[DFT (PBEsol)] KCaCO3F (space group P-6m2), -3.6% biaxial strain in the (0001) plane: perpendicular strain ε_⊥ along the (0001) normal = 1.911 %